According to r2SCAN on HSE06 geometries, a nearest-neighbor C(O)–N(O) pair in monoclinic Ga₂O₃ (charge 0, spin 1/2, on the O site with 3 Ga at a mean 1.87 Å and the O site with 3 Ga at a mean 1.87 Å, about Cs symmetry, nucleus: Ga with 4 O at 1.84 to 1.87 Å, 4.75 Å from the atom with the most spin, mean of 2 alike) (remark: this charge is never the stable one) has a ⁶⁹Ga quadrupolar coupling constant CQ of 15.0 MHz and a Voronoi atomic spin population ρ of 0.003 electrons.

At the HSE level, Mg on Ga's site next to a vacancy of Ga in wurtzite GaN (P63mc) (charge -1, spin 3/2, about C1 symmetry, nucleus: Ga with 4 N at 1.93 to 1.95 Å, 3.85 Å from the atom with the most spin) shows a ⁶⁹Ga quadrupolar coupling constant CQ of 10.7 MHz, an EFG asymmetry parameter η of 0.16, a Voronoi atomic spin population ρ of -0.004 electrons, an integrated s spin density inside the atomic PAW sphere of -0.006 electrons, a local p-channel spin population (PAW-sphere projection) of -0.010 electrons and a d-projected spin magnetization within the atom's PAW sphere of 0.009 electrons.